Simulation summary

compound  symmetry  theory  remark  result
tetragonal SrBi2O4  I4/mmm  a calculation of effective masses (r2SCAN on HSE06's structure, without spin-orbit coupling)  or more  highest hole effective mass in any crystal direction 50 m₀
hexagonal Tl3AsO4 (thallium(I) arsenate)  P6_3  r2SCAN  -  highest hole effective mass in any crystal direction 2.39 m₀; energy separation between the highest and second-highest valence bands at the VBM k-point 0.23 eV; closest approach in energy of the next band to the lowest conduction band in the vicinity of the CBM 0.65 eV; minimum VB1–VB2 splitting over states near the VBM 0.01 eV
tetragonal LiYS2  I4_1/amd  r2SCAN  -  highest hole effective mass in any crystal direction 0.97 m₀; energy separation between the highest and second-highest valence bands at the VBM k-point 0.06 eV; min[E_CB2(k) − E_CB1(k)] for k near the CBM 0.00 eV; minimum VB1–VB2 splitting over states near the VBM 0.00 eV; splitting between the spin-up and spin-down conduction band minima 0.00 eV; splitting between the spin-up and spin-down valence band maxima 0.00 eV
KInTe2  I-4m2  r2SCAN+rVV10  -  highest hole effective mass in any crystal direction 6.11 m₀; energy separation between the highest and second-highest valence bands at the VBM k-point 1.36 eV; closest approach in energy of the next band to the lowest conduction band in the vicinity of the CBM 1.37 eV; minimum VB1–VB2 splitting over states near the VBM 0.86 eV
LuTeCl  Pmmn  r2SCAN  -  highest hole effective mass in any crystal direction 10.69 m₀; energy separation between the highest and second-highest valence bands at the VBM k-point 0.97 eV; closest approach in energy of the next band to the lowest conduction band in the vicinity of the CBM 0.00 eV; minimum VB1–VB2 splitting over states near the VBM 0.88 eV; r2SCAN hole effective mass averaged in the layer plane 0.29 m₀
MgGeI4  P2/m  r2SCAN+rVV10  -  highest hole effective mass in any crystal direction 3.01 m₀; energy separation between the highest and second-highest valence bands at the VBM k-point 1.08 eV; closest approach in energy of the next band to the lowest conduction band in the vicinity of the CBM 0.38 eV; minimum VB1–VB2 splitting over states near the VBM 0.69 eV; conduction-band effective mass in the lightest intralayer direction 0.27 m₀; conduction-band effective mass ratio in the layer plane (heaviest to lightest direction) 1.7
orthorhombic Ca2SnO4 (calcium orthostannate)  Pbam  r2SCAN  -  highest hole effective mass in any crystal direction 4.16 m₀; energy separation between the highest and second-highest valence bands at the VBM k-point 0.05 eV; closest approach in energy of the next band to the lowest conduction band in the vicinity of the CBM 1.30 eV; minimum VB1–VB2 splitting over states near the VBM 0.00 eV
tetragonal LiMnN  P4/nmm  r2SCAN  or more  highest hole effective mass in any crystal direction 50 m₀
orthorhombic RbFeS2  Immm  r2SCAN+rVV10  -  highest hole effective mass in any crystal direction 8.75 m₀; energy separation between the highest and second-highest valence bands at the VBM k-point 0.33 eV; closest approach in energy of the next band to the lowest conduction band in the vicinity of the CBM 0.01 eV; minimum VB1–VB2 splitting over states near the VBM 0.19 eV
hexagonal ordered K0.5Na0.5Te  P6_3/mmc  r2SCAN+rVV10  -  highest hole effective mass in any crystal direction 1.27 m₀; energy separation between the highest and second-highest valence bands at the VBM k-point 0.00 eV; closest approach in energy of the next band to the lowest conduction band in the vicinity of the CBM 1.39 eV; minimum VB1–VB2 splitting over states near the VBM 0.00 eV; average effective mass of the heavier carrier 1.07 m₀; electron–hole directional contrast 1.5
rhombohedral Ca3GeS4  R3m  r2SCAN+rVV10  -  highest hole effective mass in any crystal direction 0.25 m₀; energy separation between the highest and second-highest valence bands at the VBM k-point 2.71 eV; closest approach in energy of the next band to the lowest conduction band in the vicinity of the CBM 0.38 eV; minimum VB1–VB2 splitting over states near the VBM 2.59 eV
LiSrSb  Pnma  r2SCAN  -  highest hole effective mass in any crystal direction 0.80 m₀; energy separation between the highest and second-highest valence bands at the VBM k-point 0.15 eV; closest approach in energy of the next band to the lowest conduction band in the vicinity of the CBM 0.45 eV; minimum VB1–VB2 splitting over states near the VBM 0.10 eV; larger of mean m_e* and mean m_h* at the r²SCAN level 0.44 m₀
Li3BN2  P42/mnm  r2SCAN  or more  highest hole effective mass in any crystal direction 50 m₀
tetragonal CdMnSe2  P-4m2  r2SCAN+rVV10  -  highest hole effective mass in any crystal direction 3.24 m₀; energy separation between the highest and second-highest valence bands at the VBM k-point 0.11 eV; closest approach in energy of the next band to the lowest conduction band in the vicinity of the CBM 0.96 eV; minimum VB1–VB2 splitting over states near the VBM 0.05 eV
orthorhombic LiBiO2  Pccm  r2SCAN  -  highest hole effective mass in any crystal direction 5.63 m₀; energy separation between the highest and second-highest valence bands at the VBM k-point 0.28 eV; closest approach in energy of the next band to the lowest conduction band in the vicinity of the CBM 0.05 eV; minimum VB1–VB2 splitting over states near the VBM 0.06 eV
CrSiTe3  R-3  r2SCAN+rVV10  -  highest hole effective mass in any crystal direction 12.01 m₀; energy separation between the highest and second-highest valence bands at the VBM k-point 0.00 eV; closest approach in energy of the next band to the lowest conduction band in the vicinity of the CBM 0.44 eV; minimum VB1–VB2 splitting over states near the VBM 0.00 eV